Simulation summary

| Formula | Case | Method | Remark | I 5p character of the vertically ionized orbital [%] | N 2p character of the vertically ionized orbital [%] | rms radius of the orbital vacated by ionization without geometry relaxation [Å] |
|---|---|---|---|---|---|---|
| gaseous NI2 | name: nitrogen diiodide | ωB97M-V//ωB97X-D3(BJ) | spin-contaminated | 52 | 48 | 1.8 |